Simulation summary

Compound & Space group & System & Functional & Remark & Result \\
\hline
Nb8Fe & No. 69 & (001) surface, slab thickness = 13.6 Å & HSE06 hybrid DFT & doubtful: it includes the strain energy of another functional's geometry & surface energy σ 2.44 J/m^2 \\
AuPS2 & - & 2D slab & MS0 & doubtful & E_vac − E_VBM 5.02 eV \\
MoCl4 (molybdenum tetrachloride) & No. 12 & - & PBEsol+DMFT & - & maximum long-time d-shell magnetic moment in the paramagnetic phase 0.651 Bohr magnetons; largest instantaneous d-electron local moment 1.773 Bohr magnetons; QP mass enhancement 1.514 \\
SrCd2N2 & No. 164 & - & DFT (PBEsol) & - & atomic volume 16.3 Å3/atom \\
Y6FeTe2 & No. 189 & - & DFT-LDA & - & mean density of states in a window of roughly ±0.4 eV centred on E_F 1.135 states/eV per atom; degree of spin polarisation around E_F -0.58 %; maximum local spin moment 0.889 Bohr magnetons \\
Ni2CuSn4 & No. 166 & - & DFT (PBEsol) & - & mean density of states in a window of roughly ±0.2 eV centred on E_F 0.350 states/eV per atom \\
rhombohedral barium bismuthate & - & yttrium atom occupying a bismuth lattice site (Y(Bi)) (site 1 of 2), substitution level 1/6 & HSE06 hybrid DFT & - & calculated maximum gap around the Fermi energy 1.420 eV; calculated HOMO-LUMO energy gap ΔE_HL 1.420 eV \\
AgCd2GaSe4 & I-42m & - & HSE06 hybrid DFT & - & ΔH_f -0.67 eV/atom \\